Calculated properties

LuScCu2Si2 (P-3m1, No. 164), superlattice period 1 + 1 / rSCAN / average DOS within approximately ±0.4 eV of the Fermi level 0.379 states/eV per atom
TiPtSi2 (Cmcm, No. 63) / HSEsol / average DOS within approximately ±0.4 eV of the Fermi level 0.217 states/eV per atom
RhSn2 (Cmce) / SCAN / average DOS within approximately ±0.4 eV of the Fermi level 0.334 states/eV per atom
Ni3HgAlGa (Pmmm), 2 + 2 superlattice / PBEsol / average DOS within approximately ±0.4 eV of the Fermi level 0.482 states/eV per atom